Crystal, Symmetry, Method, Density of states within about 0.4 eV of the Fermi energy [states/eV per atom]
Al2Au8Mg, C2/m, DFT (r2SCAN), 0.230